First-principles data

[rev-vdW-DF2] reaction MoO2(acac)2* → MoO2(CH3C(O)CC(CH3)O)(acac)* + H* on Mo(110) precovered with 5.7 CH3 per nm², 1.75 nm² cell, acac: acetylacetonate (remark: this method missed its lab check on clean surfaces' barriers): energy barrier for the surface reaction from the adsorbed initial state = 0.63 eV, Ea,app (from the gas-phase reactant) = -3.24 eV, change in transition-state energy from the clean surface, with both energies relative to the gas = 2.16 eV
[r2SCAN on HSE06 geometries] wurtzite GaN in P63mc, interstitial Ir, charge 0, spin 1/2, about Cs symmetry, nucleus: N with 4 Ga at 1.91 to 2.06 Å and 1 Ir at 2.44 Å, 2.44 Å from the atom with the most spin (remark: in a test radical the isotropic part was over 25% off the all-electron value): isotropic ¹⁴N hfcc = 4.33 MHz, ¹⁴N anisotropic hyperfine constant b (A∥ = a + 2b) = 2.75 MHz
[HSE06] an O vacancy with added NH near the interface of monoclinic HfO2(001) on amorphous SiO2, 0.7 Å into the monoclinic HfO2 from interface 1 (remark: one site in one model; the passivant doesn't stay bonded at the defect; includes a wider rearrangement of the stack; not checked against measurements): binding energy (positive if bound) relative to a free NH radical (Fermi level at the VBM of monoclinic HfO2) = 5.56 eV
[r2SCAN+rVV10] amorphous Al3O3N, reaction Al-O + NH3 → Al-NH2 + H-O of one molecule with one Al-O bond, at one 1.98 Å bond picked as typical, with the attacked Al bonded to 3 O and 2 N, and the leaving O to 3 Al at angles of 88° and 123° to the bond (remark: not checked against measurements; a learned potential made the glass; other bonds change too; the search is unsure in glasses with a metal): relative energy ΔE of the reactant complex (free gas + empty glass = 0) = 2.89 eV